{"compound": "monoclinic PrHo3S6", "space_group": "P21/m", "system": "v_S defect, site 2e at 0.48 0.25 0.11", "method": "HSE06", "remark": "further charges may be stable; 4f levels left out", "charge-state transition level (2+/+) referenced to the VBM [eV]": 1.63, "charge-state transition level (2+/+) under the CBM [eV]": 0.16, "charge-state transition level (+/0) referenced to the VBM [eV]": 1.75, "donor ionization energy (+/0) [eV]": 0.04}
{"compound": "Ta2Pt3S8", "space_group": "Pbam", "system": "Pt and Ta on each other's sites, charge: 0", "method": "r2SCAN", "site-exchange energy for two neighboring atoms [eV]": 2.66}
{"compound": "tetragonal Fe2B", "system": "dilute Nb_Fe defect", "method": "r2SCAN", "solution energy referenced to the solute chemical potential at saturation [eV]": 1.86, "solute relaxation volume [Å³ per solute atom]": 6.9, "impurity magnetic moment [μB]": -0.2}
{"compound": "monoclinic ScAl3N4", "space_group": "Cm", "system": "(11-1)-oriented surface, terminated by ScAlN2 over Al2N2, from the bulk band edges", "method": "HSE06", "E_vac − E_CBM [eV]": -0.2}
{"compound": "trigonal Mg2TeS", "space_group": "P3m1", "system": "v_Te defect", "method": "r2SCAN+rVV10 with HSE06 band edges", "remark": "further charges may be stable", "no. of unpaired electrons for defect charge +2": 0.00, "no. of unpaired electrons for defect charge +1": 1, "no. of unpaired electrons for defect charge 0": 0.00}
{"compound": "cubic RhSbSe", "space_group": "P213", "system": "v_Se defect, in the growth that favours it most", "method": "r2SCAN with HSE06 band edges", "defect formation enthalpy with the Fermi energy at midgap [eV]": 2.38}
{"compound": "alpha-Al2O3", "space_group": "R-3c", "system": "N_O-Si_Al", "method": "r2SCAN", "metastable acceptor ionization energy (0/−) [eV]": 6.89, "metastable charge-state transition level (−/2−) referenced to the VBM [eV]": 6.18}
{"compound": "HfO2", "space_group": "Pca21", "system": "Al migration by the interstitial mechanism, polar orthorhombic, charge +1", "method": "r2SCAN", "migration barrier Em in the [0 0 1] direction [eV]": 2.13}
{"compound": "hexagonal Zn2Ni3O8", "space_group": "P63mc", "system": "(10-10)-oriented surface, terminated by 2 O over Zn2NiO, from the bulk band edges", "method": "HSE06", "E_vac − E_CBM [eV]": 6.6}
{"compound": "orthorhombic La3Ag4Si4", "space_group": "Immm", "system": "(100)-oriented surface, terminated by La3Ag4Si4 over La3Ag4Si4", "method": "r2SCAN", "directionally averaged tensile surface stress [N/m]": 0.7}
{"compound": "orthorhombic La3Ni4Ge4", "space_group": "Immm", "system": "(107)-oriented surface, terminated by Ni over Ni and 2 Ge", "method": "r2SCAN", "surface energy [J m⁻²]": 1.1}
{"compound": "2H delafossite YCuO2", "system": "Cu_i defect", "method": "HSE06", "remark": "further charges may be stable", "charge-state transition level (+/0) referenced to the VBM [eV]": 2.81, "donor ionization energy (+/0) [eV]": 1.14}
{"compound": "monoclinic Mg2Si5N8", "space_group": "Cc", "system": "(001)-oriented surface, terminated by Si over Mg, from the bulk band edges", "method": "HSE06", "E_vac − E_CBM [eV]": 1.5}
{"compound": "orthorhombic Ti5CN4", "space_group": "Immm", "system": "(011)-oriented surface, terminated by a half-occupied layer of Ti over N, Ti, N, Ti and C", "method": "r2SCAN", "surface energy [J m⁻²]": 2.2}
{"compound": "orthorhombic CrN", "space_group": "Immm", "system": "(011)-oriented surface, terminated by a half-occupied layer of Cr over N", "method": "r2SCAN", "directionally averaged tensile surface stress [N/m]": 0.1}
{"compound": "orthorhombic ScVO4", "space_group": "Cmcm", "system": "Va_Sc defect", "method": "r2SCAN with HSE06 band edges", "remark": "further charges may be stable", "E_ZPL (electron capture, initial charge -2) [eV]": 2.97, "Franck–Condon shift for electron capture at charge -2 [eV]": 1.08, "⟨ħω⟩ (e⁻ capture, initial q = -2) [meV]": 92, "lower bound on the HR factor for electron capture at charge -2": 11.8, "classical electron capture barrier ΔEb (initial charge -2) [eV]": 0.82, "peak photon energy emitted if electron capture by the -2 charge state is radiative [eV]": 1.89}
{"compound": "orthorhombic SrPbO3", "space_group": "Pnma", "system": "(010)-oriented surface, terminated by a half-occupied layer of O over SrO, from the bulk band edges", "method": "HSE06", "E_vac − E_CBM [eV]": 4.9}
{"compound": "monoclinic Ag3BiCd2O6", "space_group": "C2/m", "system": "(110)-oriented surface, terminated by a half-occupied layer of Ag over O", "method": "r2SCAN", "workfunction [eV]": 5.4}
{"compound": "monoclinic BiSbTe3", "space_group": "P2/m", "system": "Cr_Bi defect, in the growth that favours it most", "method": "r2SCAN+rVV10 with HSE06 band edges", "defect formation enthalpy with the Fermi energy at midgap [eV]": 0.42}
{"compound": "Si", "space_group": "Fd-3m", "system": "Mn migration by the interstitial mechanism, diamond-cubic, charge 0, unpaired electrons: 3", "method": "r2SCAN", "remark": "The lowest form's or the saddle's largest moves, in the smaller cell and then in HSE06, add up to over 0.8 Å, so HSE06's value is less sure", "energy barrier for three-dimensional migration [eV]": 0.67}
{"compound": "tetragonal Al2Sn(BO3)2F2", "space_group": "I41/amd", "system": "Si_B defect", "method": "r2SCAN with HSE06 band edges", "E_ZPL (electron capture, initial charge +1) [eV]": 2.99, "Franck–Condon shift for electron capture at charge +1 [eV]": 2.50, "⟨ħω⟩ (e⁻ capture, initial q = +1) [meV]": 24, "lower bound on the HR factor for electron capture at charge +1": 103.0, "classical electron capture barrier ΔEb (initial charge +1) [eV]": 0.02}
{"compound": "monoclinic C9H5CrNO4", "space_group": "P21/c", "system": "Cl_O defect, site 4e at 0.45 0.62 0.05", "method": "r2SCAN+rVV10 with HSE06 band edges", "E_ZPL (electron capture, initial charge +1) [eV]": 1.93, "Franck–Condon shift for electron capture at charge +1 [eV]": 0.64, "⟨ħω⟩ (e⁻ capture, initial q = +1) [meV]": 67, "classical electron capture barrier ΔEb (initial charge +1) [eV]": 0.64, "peak photon energy emitted if electron capture by the +1 charge state is radiative [eV]": 1.29, "emission bandwidth at 300 K for electron capture by a center of charge +1 [eV]": 0.53}
{"compound": "A15 V3Ga", "space_group": "Pm-3n", "system": "(100) surface, ending in half a plane of V over V2Ga", "method": "r2SCAN", "surface energy [J m⁻²]": 2.3}
{"compound": "orthorhombic SrCa2Te3", "space_group": "Immm", "system": "v_Sr defect, in the growth that favours it most", "method": "r2SCAN+rVV10 with HSE06 band edges", "defect formation energy at the valence band maximum (q = +2) [eV]": 1.46, "defect formation energy at the valence band maximum (q = -1) [eV]": 2.58, "defect formation energy at the valence band maximum (q = -2) [eV]": 3.04}
{"compound": "cubic VAl10", "space_group": "Fd-3m", "system": "(100)-oriented surface, terminated by a half-occupied layer of Al over 2 Al", "method": "r2SCAN", "directionally averaged tensile surface stress [N/m]": 2.1}
{"compound": "rhombohedral CaZnAsCl", "space_group": "R-3m", "method": "r2SCAN+rVV10", "enthalpy of formation [eV atom⁻¹]": -1.5}
{"compound": "tetragonal AgCu2NbSe4", "space_group": "P-42m", "system": "Nb_Cu defect", "method": "HSE06", "charge-state transition level (+/0) referenced to the VBM [eV]": 0.75, "donor ionization energy (+/0) [eV]": 1.27, "acceptor ionization energy (0/−) [eV]": 1.80, "charge-state transition level (0/−) under the CBM [eV]": 0.22}
{"compound": "FeGe2", "space_group": "C2/m", "system": "(001) surface, ending in Ge over Fe", "method": "r2SCAN", "Fe magnetic moment (topmost sites, within atomic spheres) [μB]": 2.10}
{"compound": "YCd4O(BO3)3", "space_group": "Cm", "system": "(010) surface, ending in O over B", "method": "r2SCAN", "outward displacement of the outermost O atoms relative to the slab centre [angstrom]": -0.21}
{"compound": "orthorhombic Ag2SnTeS2", "space_group": "Imm2", "method": "r2SCAN+rVV10 with HSE06 band edges", "p-type doping limit above the VBM [eV]": -0.19}
{"compound": "Y3.833Sc2.167WO12", "space_group": "R-3", "system": "random alloy", "method": "r2SCAN", "mean first-shell distance R for Y–O pairs [angstrom]": 2.28, "mean first-shell distance R for Sc–O pairs [angstrom]": 2.17}
{"compound": "tetragonal NdBi2O4Br", "space_group": "P4/mmm", "system": "v_Nd defect, in the growth that favours it most", "method": "r2SCAN with HSE06 band edges", "remark": "further charges may be stable", "defect formation energy at the valence band maximum (q = -3) [eV]": 8.46}